{"compound": "interstitial B at the Σ5 (310)[001] symmetric tilt grain boundary in CsCl-type NiAl", "system": "1 B atom per 0.52 nm² of GB, loaded normal to the GB at 0 K, lateral dimensions fixed, 112-site bicrystal, minimum width 5.7 Å, GB spacing 13 Å, strain relative to the clean bicrystal length, tension positive", "method": "RPBE", "normal stress under 18% tensile strain [GPa]": 19.3}
{"compound": "interstitial O at the Σ5 (310)[001] symmetric tilt grain boundary in bcc Mo", "system": "1 O atom per 0.31 nm² of GB, loaded normal to the GB at 0 K, lateral dimensions fixed, 52-site bicrystal, minimum width 5.2 Å, GB spacing 13 Å, strain relative to the clean bicrystal length, tension positive", "method": "DFT-PBEsol", "remark": "not fully relaxed; a rearranged structure's, as it has already given way in part", "normal stress under 15.75% tensile strain [GPa]": 18.3, "normal stress under 16.5% tensile strain [GPa]": 18.1, "normal stress under 18% tensile strain [GPa]": 20.0}
{"compound": "substitutional Al at the Σ5(210)[001] symmetric tilt grain boundary in fcc Cu", "system": "1 Al atom per 0.14 nm² of GB, loaded normal to the GB at 0 K, lateral dimensions fixed, 30-site bicrystal, minimum width 3.6 Å, GB spacing 12 Å, strain relative to the clean bicrystal length, tension positive", "method": "DFT-PBEsol", "remark": "not fully relaxed", "normal stress under 25.5% tensile strain [GPa]": 14.1, "normal stress under 27% tensile strain [GPa]": 14.1}